Simulation summary

We ran DFT (r2SCAN) on Au2Cd2O7 [Fd-3m] and found that its modulus of rigidity (G) is 71 GPa and its tensile modulus is 187 GPa. When Mo26Sb [Im-3m] is calculated with DFT (LDA), the modulus of rigidity (G) is 122 GPa and the tensile modulus is 320 GPa. We ran DFT (r2SCAN) on Ga4IrCsSb2 [P4/mmm] and found that its modulus of rigidity (G) is 18 GPa and its tensile modulus is 47 GPa. When In2CaI4 [Pnma] is calculated with DFT (r2SCAN), the modulus of rigidity (G) is 7 GPa and the tensile modulus is 17 GPa. When Sn3(SO4)2(SeO4)4 [P-1] is calculated with r2SCAN+rVV10, the modulus of rigidity (G) is 29 GPa and the tensile modulus is 67 GPa. We ran DFT (LDA) on Ta3V2BeSi3 [P63/mcm] and found that its modulus of rigidity (G) is 142 GPa and its tensile modulus is 352 GPa. We ran DFT (r2SCAN) on GaNi15W2Sb2 [R-3m] and found that its modulus of rigidity (G) is 81 GPa and its tensile modulus is 216 GPa. We ran DFT (r2SCAN) on Sn3Mg7BiLiO16 [P1] and found that its modulus of rigidity (G) is 67 GPa and its tensile modulus is 171 GPa. When Nb14O17 [Cmmm] is calculated with DFT (r2SCAN), the modulus of rigidity (G) is 93 GPa and the tensile modulus is 244 GPa. When Ni18SiSb17 [P-62m] is calculated with DFT (r2SCAN), the modulus of rigidity (G) is 58 GPa and the tensile modulus is 151 GPa. As measured, Bi2Se3 (rhombohedral, R-3m) has a Young's modulus of 58.6 GPa (298 K, 360 nm polycrystalline (001)-oriented film on sapphire, nanoindentation). When Bi2Se3 [P21/m] is calculated with r2SCAN+rVV10, the modulus of rigidity (G) is 16 GPa and the tensile modulus is 41 GPa. When Ac4PoTe5 [P21/c] is calculated with r2SCAN+rVV10, the modulus of rigidity (G) is 24 GPa and the tensile modulus is 61 GPa. When SnGa2MgN4 [P-421c] is calculated with DFT (r2SCAN), the modulus of rigidity (G) is 82 GPa and the tensile modulus is 211 GPa. When InLi3SiSe5 [Pna21] is calculated with r2SCAN+rVV10, the modulus of rigidity (G) is 15 GPa and the tensile modulus is 38 GPa. We ran DFT (r2SCAN) on VLi2B4 [R-3m] and found that its modulus of rigidity (G) is 55 GPa and its tensile modulus is 134 GPa. When Mn7Ge2Si [I4/mmm] is calculated with DFT (r2SCAN), the modulus of rigidity (G) is 73 GPa and the tensile modulus is 181 GPa. When sodium metabismuthate (NaBiO3) [Pn-3] is calculated with DFT (r2SCAN), the modulus of rigidity (G) is 17 GPa and the tensile modulus is 47 GPa. When zinc-blende aluminum monophosphide is calculated with DFT (r2SCAN), the modulus of rigidity (G) is 52 GPa and the tensile modulus is 130 GPa. When Ti2MgO3 [R-3m] is calculated with DFT (r2SCAN), the modulus of rigidity (G) is 175 GPa and the tensile modulus is 416 GPa. We ran DFT (r2SCAN) on ordered Zr2W0.5Mo0.5CN [Pmma] and found that its modulus of rigidity (G) is 156 GPa and its tensile modulus is 388 GPa. We ran DFT (r2SCAN) on ordered Hf0.5Zr0.5OSe [P21] and found that its modulus of rigidity (G) is 58 GPa and its tensile modulus is 152 GPa. We ran DFT (r2SCAN) on UNa4O5 [I4/m] and found that its modulus of rigidity (G) is 40 GPa and its tensile modulus is 97 GPa. We ran DFT (r2SCAN) on SnHfCa3O7 [Cc] and found that its modulus of rigidity (G) is 75 GPa and its tensile modulus is 192 GPa. When ordered Mg0.5Zn0.5HfAl4 [Pmmm] is calculated with DFT (r2SCAN), the modulus of rigidity (G) is 58 GPa and the tensile modulus is 147 GPa. Experiment gives SiC (F-43m) a shear modulus of 168 GPa (β, single crystal, unrelaxed, resolved on {111}<110> slip system, from measured elastic constants) and a Young's modulus of 490 GPa (β, polycrystal, CVD material). We ran DFT (r2SCAN) on β-carborundum and found that its modulus of rigidity (G) is 204 GPa and its tensile modulus is 471 GPa. When TaW3C4 [P63/mmc] is calculated with DFT (r2SCAN), the modulus of rigidity (G) is 264 GPa and the tensile modulus is 642 GPa. We ran DFT (r2SCAN) on Be3Pd4Si [Im-3m] and found that its modulus of rigidity (G) is 51 GPa and its tensile modulus is 142 GPa. We ran r2SCAN+rVV10 on GaAuNi [P4mm] and found that its modulus of rigidity (G) is 30 GPa and its tensile modulus is 85 GPa. When Ba2FePdCuZnAs4 [Pccm] is calculated with DFT (r2SCAN), the modulus of rigidity (G) is 26 GPa and the tensile modulus is 69 GPa. We ran DFT (r2SCAN) on WTaInTlO6 [Imma] and found that its modulus of rigidity (G) is 89 GPa and its tensile modulus is 224 GPa. We ran r2SCAN+rVV10 on Ba8B12S7 [P4/mmm] and found that its modulus of rigidity (G) is 42 GPa and its tensile modulus is 105 GPa. When ScAs5O14 [P21] is calculated with DFT (r2SCAN), the modulus of rigidity (G) is 30 GPa and the tensile modulus is 76 GPa.